Calculated properties

perovskite SrTiO3 with 1 Ti substituting for Sr and 1 Sr vacancy per 8 formula units, minimum-energy configuration among those sampled, fully optimized, P1 symmetry, a ≤ b ≤ c in pseudocubic notation, monodomain, clamped-cell response at 0 K by r2SCAN+rVV10 with PBEsol's Born charges and ε∞ (remark: this method missed its lab check; functionals give different space groups; the cell is polar, so this may be a frozen ferroelectric's response; omits the quantum motion that keeps real SrTiO3 non-polar) -> mean static permittivity 59.4, static permittivity along a 96.1, static permittivity along b 56.4, static permittivity along c 25.8
tetragonal (P42/nmc) Hf0.5Zr0.5O2 with Ga on 6.25% of the cation sites, Sc on 6.25% of the cation sites and compensating vacancies on 3.12% of the O sites, stress-free, one quasi-random Hf14Zr14Ga2Sc2O62 cell by r2SCAN (remark: the same calculation in r2SCAN+rVV10 missed its lab check) -> mean static permittivity (at fixed strain) 31.9, lowest principal static permittivity (at fixed strain) 26.4, middle principal static permittivity (at fixed strain) 33.3, highest principal static permittivity (at fixed strain) 36.1
monoclinic (P21/c) HfO2 with C on 12.5% of the cation sites, stress-free, one quasi-random Hf28C4O64 cell by LDA -> mean static permittivity (at fixed strain) 15.9, lowest principal static permittivity (at fixed strain) 14.1, middle principal static permittivity (at fixed strain) 16.1, highest principal static permittivity (at fixed strain) 17.6
TiO2 in the rutile structure with Al on 1 of the Ti sites and H on 1 of the interstitial sites in 8 formula units, coherent (101) epitaxy on SnO2, most stable of the configurations tested, P1, ideal rutile setting, single-domain state at 0 K, strain held fixed by r2SCAN+rVV10 with PBEsol's Born charges and ε∞ (remark: this method missed its lab check; for one orientation of the dopants; the cell is polar, so this may be a frozen ferroelectric's response; undoped rutile TiO2 comes out much too soft) -> mean static permittivity 82.3, static permittivity normal to the film 72.1, static permittivity along a 58.0, static permittivity along b 66.6, static permittivity along c 122
P42/nmc-phase HfO2 whose cation sites are 3.12% Mg and whose O sites are 1.56% vacant, the vacancies compensating the dopant, coherent with the (001) plane of the polar phase at +1% biaxial strain, in its own most stable orientation, one SQS supercell (Hf31MgO63) by r2SCAN+rVV10 (remark: this method missed its lab check; the tetragonal cell is distorted, and is tetragonal only on average) -> mean static permittivity (at fixed strain) 28.1, static permittivity normal to the film (at fixed strain, with its fourfold axis in the film's plane) 30.8, lowest principal static permittivity (at fixed strain) 19.7, middle principal static permittivity (at fixed strain) 28.6, highest principal static permittivity (at fixed strain) 36.0
tetragonal (P42/nmc) HfO2 with Ca on 6.25% of the cation sites and compensating vacancies on 3.12% of the O sites, clamped to the polar phase's (001) plane at +2% biaxial strain, in its own lowest orientation, one quasi-random Hf30Ca2O62 cell by r2SCAN+rVV10 (remark: this method missed its lab check; the tetragonal cell is distorted, and is tetragonal only on average) -> mean static permittivity (at fixed strain) 31.0, static permittivity normal to the film (at fixed strain, with its fourfold axis in the film's plane) 37.6, lowest principal static permittivity (at fixed strain) 22.5, middle principal static permittivity (at fixed strain) 30.1, highest principal static permittivity (at fixed strain) 40.4
12.5 cation% Ge-substituted m-phase ZrO2 (P21/c) with sequential dopant filling of contiguous cation layers stacked along the a direction of the polar phase, supercell of Zr28Ge4O64, σij = 0 for all components by PBEsol -> mean static permittivity (at fixed strain) 20.9, lowest principal static permittivity (at fixed strain) 17.2, middle principal static permittivity (at fixed strain) 21.6, highest principal static permittivity (at fixed strain) 23.8
tetragonal (P42/nmc) HfO2 with Ce on 25% of the cation sites, stress-free, one quasi-random Hf24Ce8O64 cell by r2SCAN+rVV10 (remark: this method missed its lab check; the tetragonal cell is distorted, and is tetragonal only on average; the cell is held, and may deform if free; linear only in small fields; functionals disagree widely) -> mean static permittivity (at fixed strain) 62.8, lowest principal static permittivity (at fixed strain) 23.2, middle principal static permittivity (at fixed strain) 75.4, highest principal static permittivity (at fixed strain) 89.8
vacancy-compensated Pb-doped Pca2₁ Hf0.5Zr0.5O2, Pb on 9.38% of cation sites and vacancies on 4.69% of O sites, fully relaxed Zr15Hf14Pb3O61 supercell, one special quasi-random structure by HSE06 -> mean static permittivity (at fixed strain) 26.5, static permittivity along the long axis a (at fixed strain) 22.6, static permittivity along b (at fixed strain) 25.2, static permittivity along the polar axis c (at fixed strain) 31.6
anatase TiO2 supercell of 12 formula units containing 3 substitutional Ga (Ti site) and 1 interstitial Ga, most stable configuration found, cell and ions fully relaxed, P1 symmetry, ideal anatase axes (a ≤ b), single-domain response at fixed strain, T = 0 K by r2SCAN+rVV10 with PBEsol's Born charges and ε∞ (remark: this method missed its lab check) -> mean static permittivity 36.9, static permittivity along a 47.9, static permittivity along b 40.6, static permittivity along c 22.4
P42/nmc-phase Hf0.5Zr0.5O2 whose cation sites are 12.5% Sb and whose O sites are 3.12% vacant, the vacancies compensating the dopant, fully relaxed Hf14Zr14Sb4O62 supercell, one special quasi-random structure by HSE06 (remark: the same calculation in r2SCAN+rVV10 missed its lab check; the tetragonal cell is distorted, and is tetragonal only on average) -> mean static permittivity (at fixed strain) 32.2, lowest principal static permittivity (at fixed strain) 23.6, middle principal static permittivity (at fixed strain) 33.9, highest principal static permittivity (at fixed strain) 39.2
monoclinic (P21/c) ZrO2 with Y on 6.25% of the cation sites and compensating vacancies on 1.56% of the O sites, clamped to the polar phase's (001) plane at +3% biaxial strain, in its own lowest orientation, one quasi-random Zr30Y2O63 cell by PBEsol (remark: not checked against measurements) -> mean static permittivity (at fixed strain) 20.6, static permittivity normal to the film (at fixed strain, with its long axis in the film's plane and its twofold axis in the film's plane) 22.4, mean optical permittivity 5.18, lowest principal static permittivity (at fixed strain) 18.0, middle principal static permittivity (at fixed strain) 21.4, highest principal static permittivity (at fixed strain) 22.5
tetragonal (P42/nmc) HfO2 with Sr on 3.12% of the cation sites and compensating vacancies on 1.56% of the O sites, clamped to the polar phase's (111) plane at +2% biaxial strain, in its own lowest orientation, one quasi-random Hf31SrO63 cell by PBEsol (remark: the same calculation in r2SCAN+rVV10 missed its lab check; the tetragonal cell is distorted, and is tetragonal only on average) -> mean static permittivity (at fixed strain) 29.7, static permittivity normal to the film (at fixed strain, with its fourfold axis at about 55° to the film's normal) 27.2, lowest principal static permittivity (at fixed strain) 20.9, middle principal static permittivity (at fixed strain) 28.6, highest principal static permittivity (at fixed strain) 39.5
monoclinic (P21/c) HfO2 with Be on 3.12% of the cation sites and compensating vacancies on 1.56% of the O sites, clamped to the polar phase's (111) plane at 0% biaxial strain, in its own lowest orientation, one quasi-random Hf31BeO63 cell by r2SCAN (remark: not checked against measurements; the monoclinic phase is strongly distorted) -> mean static permittivity (at fixed strain) 24.3, static permittivity normal to the film (at fixed strain, with its long axis at about 55° to the film's normal, its twofold axis at about 55° to the film's normal and the normal within its acute angle) 20.3, mean optical permittivity 4.45, lowest principal static permittivity (at fixed strain) 15.3, middle principal static permittivity (at fixed strain) 22.7, highest principal static permittivity (at fixed strain) 34.8
vacancy-compensated Gd-doped Pca2₁ ZrO2, Gd on 12.5% of cation sites and vacancies on 3.12% of O sites, (001) film, equibiaxial strain 0%, one SQS realization, cell contents Zr28Gd4O62 by r2SCAN (remark: not checked against measurements; a more distorted form of the stress-free polar phase is lower) -> mean static permittivity (at fixed strain) 26.8, static permittivity normal to the film (at fixed strain) 32.0, mean optical permittivity 4.86, static permittivity along the long axis a (at fixed strain) 21.3, static permittivity along b (at fixed strain) 26.9, static permittivity along the polar axis c (at fixed strain) 32.0
perovskite BaTiO3 with 1 Mg for Ba in 8 formula units, stress-free, space group P4mm, pseudocubic axes a ≤ b ≤ c, single domain at 0 K and fixed strain by LDA (remark: the same calculation in r2SCAN+rVV10 missed its lab check; the cell is polar, so this may be a frozen ferroelectric's response) -> mean static permittivity 113, static permittivity along a 158, static permittivity along b 158, static permittivity along c 23.2
tetragonal (P42/nmc) Hf0.5Zr0.5O2 with S on 3.12% of the anion sites, fully relaxed Hf16Zr16O62S2 supercell, one special quasi-random structure by LDA (remark: the same calculation in r2SCAN+rVV10 missed its lab check; the tetragonal cell is distorted, and is tetragonal only on average; the cell is held, and may deform if free; functionals disagree widely) -> mean static permittivity (at fixed strain) 46.2, lowest principal static permittivity (at fixed strain) 20.2, middle principal static permittivity (at fixed strain) 48.6, highest principal static permittivity (at fixed strain) 69.8
rutile TiO2 with 1 Ba for Ti and 2 F for O in 8 formula units, lowest arrangement found, stress-free, space group Imm2, the ideal rutile cell's axes a ≤ b, single domain at 0 K and fixed strain by PBEsol (remark: the same calculation in r2SCAN+rVV10 missed its lab check; the rutile cell is partly reconstructed; undoped rutile TiO2 comes out much too soft) -> mean static permittivity 33.0, static permittivity along a 34.0, static permittivity along b 34.0, static permittivity along c 31.0
t-phase ZrO2 (space group P42/nmc) with 6.25 cation% Si and 6.25 cation% Sn, fully relaxed Zr28Si2Sn2O64 supercell, one special quasi-random structure by PBEsol (remark: the same calculation in r2SCAN+rVV10 missed its lab check; the tetragonal cell is distorted, and is tetragonal only on average; the cell is held, and may deform if free) -> mean static permittivity (at fixed strain) 41.2, lowest principal static permittivity (at fixed strain) 19.2, middle principal static permittivity (at fixed strain) 49.2, highest principal static permittivity (at fixed strain) 55.1
anatase TiO2:Ce (3 Ce_Ti per 8 f.u.), one SQS supercell relaxed to zero stress, P1 symmetry, parent anatase axes, a ≤ b, clamped single-domain response at 0 K by PBEsol (remark: the same calculation in r2SCAN+rVV10 missed its lab check; the anatase cell is probably only metastable; the anatase cell is partly reconstructed; functionals give different forms of the anatase cell; functionals disagree on how polar it is) -> mean static permittivity 28.6, static permittivity along a 24.8, static permittivity along b 24.3, static permittivity along c 36.6
polar orthorhombic (Pca21) Hf0.5Zr0.5O2 with Gd on 6.25% of the cation sites and Ta on 6.25% of the cation sites, stress-free, one quasi-random Hf14Zr14Gd2Ta2O64 cell by r2SCAN+rVV10 -> mean static permittivity (at fixed strain) 23.7, static permittivity along the long axis a (at fixed strain) 20.7, static permittivity along b (at fixed strain) 25.9, static permittivity along the polar axis c (at fixed strain) 24.5
perovskite CaTiO3 with 1 Ca substituting for Ti and 1 O vacancy per 8 formula units, minimum-energy configuration among those sampled, fully optimized, P1 symmetry, a ≤ b ≤ c in pseudocubic notation, monodomain, clamped-cell response at 0 K by r2SCAN+rVV10 with PBEsol's Born charges and ε∞ (remark: this method missed its lab check; the cell is polar, so this may be a frozen ferroelectric's response; r2SCAN+rVV10 overestimates undoped CaTiO3's permittivity) -> mean static permittivity 84.0, static permittivity along a 128, static permittivity along b 45.2, static permittivity along c 78.4
tetragonal (P42/nmc) HfO2 with Al on 12.5% of the cation sites and compensating vacancies on 3.12% of the O sites, with the dopants clustered on neighbouring sites, supercell of Hf28Al4O62, σij = 0 for all components by HSE06 (remark: the same calculation in r2SCAN+rVV10 missed its lab check; the tetragonal cell is distorted, and is tetragonal only on average) -> mean static permittivity (at fixed strain) 24.4, lowest principal static permittivity (at fixed strain) 17.2, middle principal static permittivity (at fixed strain) 24.6, highest principal static permittivity (at fixed strain) 31.4
vacancy-compensated Tm-doped Hf0.5Zr0.5O2 (monoclinic, P21/c) with 18.8% Tm on cation sites and 4.69% vacancies on O sites, fully relaxed Hf13Zr13Tm6O61 supercell, one special quasi-random structure by r2SCAN -> mean static permittivity (at fixed strain) 17.7, lowest principal static permittivity (at fixed strain) 15.7, middle principal static permittivity (at fixed strain) 18.3, highest principal static permittivity (at fixed strain) 19.3
P42/nmc-phase Hf0.5Zr0.5O2 whose cation sites are 12.5% Al and whose O sites are 3.12% vacant, the vacancies compensating the dopant, coherent with the (111) plane of the polar phase at -2% biaxial strain, in its own most stable orientation, one SQS supercell (Hf14Zr14Al4O62) by r2SCAN+rVV10 (remark: this method missed its lab check; the tetragonal cell is distorted, and is tetragonal only on average) -> mean static permittivity (at fixed strain) 24.3, static permittivity normal to the film (at fixed strain, with its fourfold axis at about 55° to the film's normal) 24.2, lowest principal static permittivity (at fixed strain) 20.2, middle principal static permittivity (at fixed strain) 24.3, highest principal static permittivity (at fixed strain) 28.4
monoclinic P21/c HfO2, εxx = εyy = +1% referred to the polar phase's (111) plane, this phase's own lowest-energy orientation by r2SCAN+rVV10 (remark: not checked against measurements) -> mean static permittivity (at fixed strain) 18.3, static permittivity normal to the film (at fixed strain, with its long axis at about 55° to the film's normal, its twofold axis at about 55° to the film's normal and the normal within its obtuse angle) 19.7, mean optical permittivity 4.74, lowest principal static permittivity (at fixed strain) 15.8, middle principal static permittivity (at fixed strain) 19.0, highest principal static permittivity (at fixed strain) 20.2
anatase TiO2 with 1 Hf for Ti in 8 formula units, stress-free, space group P-42m, the ideal anatase cell's axes a ≤ b, single domain at 0 K and fixed strain by LDA (remark: the same calculation in r2SCAN+rVV10 missed its lab check) -> mean static permittivity 48.5, static permittivity along a 60.4, static permittivity along b 60.4, static permittivity along c 24.6
vacancy-compensated Er-doped Pca2₁ ZrO2, Er on 6.25% of cation sites and vacancies on 1.56% of O sites, (001) film, equibiaxial strain -2%, one SQS realization, cell contents Zr30Er2O63 by r2SCAN+rVV10 (remark: not checked against measurements) -> mean static permittivity (at fixed strain) 23.9, static permittivity normal to the film (at fixed strain) 27.9, mean optical permittivity 4.99, static permittivity along the long axis a (at fixed strain) 19.8, static permittivity along b (at fixed strain) 23.9, static permittivity along the polar axis c (at fixed strain) 27.9
ZrO2:Sn (Pca2₁, Sn on 6.25% of cation sites), fully relaxed Zr30Sn2O64 supercell, one special quasi-random structure by LDA -> mean static permittivity (at fixed strain) 24.3, static permittivity along the long axis a (at fixed strain) 20.8, static permittivity along b (at fixed strain) 26.2, static permittivity along the polar axis c (at fixed strain) 25.9
vacancy-compensated Mg-doped Pca2₁ Hf0.5Zr0.5O2, Mg on 3.12% of cation sites and vacancies on 1.56% of O sites, (111) film, equibiaxial strain -1%, one SQS realization, cell contents Zr16Hf15MgO63 by r2SCAN+rVV10 (remark: not checked against measurements) -> mean static permittivity (at fixed strain) 22.3, static permittivity normal to the film (at fixed strain) 23.2, mean optical permittivity 4.83, static permittivity along the long axis a (at fixed strain) 19.3, static permittivity along b (at fixed strain) 23.5, static permittivity along the polar axis c (at fixed strain) 24.1
vacancy-compensated Ca-doped Pca2₁ ZrO2, Ca on 6.25% of cation sites and vacancies on 3.12% of O sites, fully relaxed Zr30Ca2O62 supercell, one special quasi-random structure by r2SCAN+rVV10 (remark: the polar phase is strongly distorted) -> mean static permittivity (at fixed strain) 32.2, static permittivity along the long axis a (at fixed strain) 23.0, static permittivity along b (at fixed strain) 30.0, static permittivity along the polar axis c (at fixed strain) 43.5
HfO2:Ce (Pca2₁, Ce on 6.25% of cation sites), (111) film, equibiaxial strain -3%, one SQS realization, cell contents Hf30Ce2O64 by LDA (remark: not checked against measurements) -> mean static permittivity (at fixed strain) 21.6, static permittivity normal to the film (at fixed strain) 23.2, mean optical permittivity 5.36, static permittivity along the long axis a (at fixed strain) 18.9, static permittivity along b (at fixed strain) 22.9, static permittivity along the polar axis c (at fixed strain) 22.8